{"compound": "RaRhP", "space_group": "P2₁3, No. 198", "method": "r2SCAN meta-GGA", "net spin moment [μ_B/atom]": 0.0}
{"compound": "Li3TaO4", "space_group": "P2/c", "method": "r2SCANh", "net spin moment [μ_B/atom]": 0.0}
{"compound": "Sm5Pt2Te2", "space_group": "Cmce", "method": "r2SCAN meta-GGA", "remark": "4f moments left out", "net spin moment [μ_B/atom]": 0.0}
{"compound": "PaIn", "space_group": "P4/mmm, No. 123", "method": "r2SCAN meta-GGA", "remark": "the magnetic order is undecided", "net spin moment [μ_B/atom]": 0.6}